Task: estimate the DFT (PBEsol) result for Al2GaTl2N5 (space group No. 119) (remark: doubtful: two programs disagree under PBEsol).
Answer: ΔHf -0.29 eV per atom

Q: What does DFT (PBEsol) give for YLaCd4 (space group No. 216)?
A: The ΔHf is -0.33 eV per atom.

Task: estimate the DFT (r2SCAN) result for Pt3Ba2 (space group No. 164).
Answer: ΔHf -0.65 eV per atom

Q: What does RPA@PBEsol give for InCo (space group No. 221) (remark: doubtful: it includes the strain energy of another functional's geometry)?
A: The ΔHf is 0.11 eV per atom.